First-principles data

We ran r2SCAN+rVV10 on reconstructed α-cristobalite SiO2(101) bearing NH2, after substitution of 2.5 NH2/nm² by F (1.63 nm² surface cell) (remark: from a provisional projection; the surface is metastable, as it has a lower form) and found that its average Si-O back-bond ICOHP before surface modification (bonds that stay intact, surface Si that receives 1 added F) is -8.89 eV and its bond-averaged ICOHP for intact back bonds from surface Si with 1 added F to neighboring O, after modification is -9.16 eV.
When an O atom (bonded to 2 In and 1 Ga; 3.02 Å from the defect) at interstitial H (charge -1; as H on metal; nearest metals Ga at 1.7 Å, In at 2.1 Å, Zn at 3.5 Å, Ga at 3.6 Å and Ga at 3.8 Å) in amorphous In-Ga-Zn oxide (In:Ga:Zn = 1:2:1) is calculated with LAK on r2SCAN geometries (remark: such values missed their lab check; a learned potential made the glass; usually not the lowest form at this charge; includes a lasting rearrangement of the glass), the C_Q (e²qQ/h) of ¹⁷O is 4.54 MHz.
When the aqueous cleavage of the Si-N bond of Si(NH2)3-N(SiH3)2 (a cluster model of silicon nitride) by H2O2 (keeping its O-O bond) (3 further explicit waters, etchant at 1 mol/L, associative path) is calculated with ωB97M-V/SMD//B3LYP-D4 (remark: this method missed its lab check; the change with temperature is unreliable; probably overstates the barrier, as another protonated group would leave first; rough, as its top isn't a saddle; ωB97M-V's Si-N barriers are far below those from measured etch rates), the ΔG‡(80 °C, largest rise from reactants or any earlier minimum, incl. off-path) is 78.8 kJ/mol and the log10 of the pseudo-first-order Eyring rate constant per bond in s⁻¹ at 80 °C and 1 mol/L etchant is 1.2.
We ran DD-r2SCAN on the (V_O + La_Hf) complex in ferroelectric orthorhombic HfO2 (lowest-energy configuration for each charge state) (remark: not checked against measurements) and found that its (1+/0) charge transition level above the VBM is 4.33 eV, its dε(+1/0)/dP, referenced to the VBM is 3 meV/GPa and its pressure dependence of the (+1/0) level depth below E_C, d(E_C − E_T)/dP is 8 meV/GPa.
We ran DFT (r2SCAN) on an In atom (neighbours O at 2.07, 2.11, 2.12, 2.14 and 2.53 Å; nearest metal Ga at 3.05 Å; 4.14 Å from the defect) at an O vacancy with one H 2.1 Å away (charge 0; as H on metal; the missing O was bonded to 1 In, 1 Ga and 2 Zn; the metals nearest to the vacant site are Zn at 1.6 Å, Zn at 1.9 Å, In at 2.2 Å, Ga at 3.0 Å and Ga at 3.5 Å) in a-InGaZnO (In:Ga:Zn = 1:1:2) (remark: not checked against measurements; a learned potential made the glass; it may ionize in a larger cell; this method's Ga and In couplings were 30 to 70% too small in two measured radicals; the isotropic part lacks core polarization; this form is never the stable one in HSE06) and found that its A_iso(¹¹⁵In) is 105 MHz, its A_min(¹¹⁵In) (hyperfine principal value of smallest magnitude) is 103 MHz, its ¹¹⁵In hyperfine coupling tensor principal component (intermediate in magnitude) is 103 MHz and its principal hyperfine parameter A_ii of ¹¹⁵In (largest in magnitude) is 108 MHz.
We ran ωB97X-D3(BJ) on gaseous InCl2(iPr-amd)⁻ (doublet, anion of: dichloro(N,N'-diisopropylacetamidinato)indium) and found that its largest angle subtended at In by Cl and N is 146 ° and its θ(N–In–N) is 57 °.
When a shorted capacitor of polar (Pca21) Hf0.5Zr0.5O2 (001) between Mo(110) electrodes (8 cation planes thick, ordered alloy, bcc Mo strained to fit the film, abrupt single-domain model, polarization counted from cubic fluorite, with Ta in place of the metal of the electrode's first plane at its top interface, at the top electrode) is calculated with TASK on r2SCAN+rVV10 geometries (remark: the same calculation in r2SCAN+rVV10 missed its lab check; includes any change in the interface's bonding), the n-type Schottky barrier for P away from the electrode relative to P toward it is 0.10 eV.
When near-interfacial O_i defect in an a-HfO2/a-InGa3Zn2O8 stack (depth 0.0 Å in amorphous HfO2 measured from interface 2, 2 O bonds in the +2 charge state, 2 Hf + 1 In + 1 Zn bonds in the -2 charge state) is calculated with hybrid DFT (HSE06) (remark: one site in one model; its depth differs with its charge), the net spin moment, q = +2 is 0.00 Bohr magnetons, the d(O–O), shortest bond of the O atom, q = +2 is 1.403 Å and the IAO charge on the oxygen atom (q = +2) is -0.07 e.
When the gas-phase dissociative electron attachment e⁻ + YCl2(NMe2) → YCl2 + NMe2⁻ is calculated with CCSD(T)//ωB97X-D3(BJ) (remark: not checked against measurements), the thermochemical threshold at 0 K is 3.37 eV.
When the gas-phase abstraction pathway from Pt(CH3)2(CO)2 + O to Pt(CH2)(CH3)(CO)2 + OH is calculated with r2SCAN-D4//ωB97X-D3(BJ) (remark: the same calculation in ωB97M-V missed its lab check on transition metals' reaction enthalpies), the ΔH_rxn at 298 K is -47.7 kJ/mol.
We ran HISS on the (C_i + Cl_C) complex in 4H-SiC (space group P63mc, no. 186) (at the h site of C, total magnetic moment 0 μ_B for q = +1 and 1 μ_B for q = 0, metastable configuration for q = +1) (remark: it has rearranged away from the named sites; such values missed their lab check) and found that its vertical emission energy for radiative electron capture at charge state +1 is 0.41 eV, its vertical optical transition energy for electron ionization at q = 0 is 1.54 eV, its vertical transition energy for radiative hole capture, initial charge state 0 is 2.14 eV and its vertical hole photoionization energy of the defect in charge state +1 is 3.27 eV.
When the loss of one O atom from adsorbed MoO2Cl2 to the Mo(321) surface, leaving MoOCl2* and O*, at a chlorine precoverage of 7.2 atoms per nm² (surface cell area 1.11 nm²) is calculated with harmonic transition-state theory on r2SCAN+rVV10//rev-vdW-DF2 (remark: the same calculation in rev-vdW-DF2 missed its lab check on clean surfaces' barriers; the layer rearranges into a higher form than its reference, and a lower one may exist; may be too fast, as any rise to the separated fragments isn't counted), the 200 °C forward rate constant, log10(k/s⁻¹) is 7.9, the 300 °C forward rate constant, log10(k/s⁻¹) is 8.8, the 400 °C forward rate constant, log10(k/s⁻¹) is 9.4 and the log10 of the reactive sticking coefficient at 300 °C, neglecting site blocking by the layer is 0.0.
When N-substituted o-Hf0.5Zr0.5O2 (Pca2₁, polar) with N on 3.12% of anion sites and compensating vacancies on 1.56% of O sites (uniform switching with polar-spacer interchange, (001) film, ε_biax = 0%, one quasirandom Hf16Zr16O61N2 cell) is calculated with DFT (r2SCAN) (remark: not checked against measurements), the polarization switching barrier is 63.9 meV per formula unit, the energy of the switched state relative to the initial state, with the dopant sites unchanged is 33.4 meV per formula unit and the half of the polarisation reversal 2P_s along the c-axis is 49.7 μC cm⁻².
We ran HSE06 on r2SCAN geometries on an O atom (bonded to 3 In and 1 Zn; 2.90 Å from the defect) at an O vacancy with one H 4.0 Å away (charge -1; as H on metal; the missing O was bonded to 2 In and 2 Zn; the metals nearest to the vacant site are In at 1.3 Å, In at 1.7 Å, In at 2.8 Å, Zn at 3.8 Å and Ga at 3.8 Å) in a-InGaZnO (In:Ga:Zn = 3:1:2) (remark: such values missed their lab check; a learned potential made the glass; metals trap two of the electrons, and in HSE06 such forms are almost never as stable as charge +1; the sign means little, as η is near 1) and found that its C_Q (e²qQ/h) of ¹⁷O is 3.44 MHz.
We ran r2SCAN+rVV10//rev-vdW-DF2 on SiH3Cl adsorbed on Si-terminated TaSi2(10-12) precovered with 3.9 N(CH3)2 per nm² (1.53 nm² cell) (remark: the same calculation in rev-vdW-DF2 missed its lab check on clean surfaces; a pose with a barely broken bond is lower; an adsorbed state may be short-lived) and found that its adsorption energy, with more negative values meaning stronger binding is -0.34 eV.
When AlH(CH3)2 adsorbed on Al/Ni-terminated NiAl(110) precovered with 1.2 iPr-amd per nm² (1.64 nm² cell, iPr-amd: N,N'-diisopropylacetamidinate) is calculated with rev-vdW-DF2, the minimum bond length from adsorbed-species aluminum to surface nickel is 2.53 Å, the shortest aluminum-aluminum bond from adsorbate to surface is 2.94 Å, the minimum bond length from adsorbed-species hydrogen to surface nickel is 1.55 Å, the intra-adsorbate Al–C bond length is 2.00 Å and the intra-adsorbate Al–H bond length is 1.91 Å.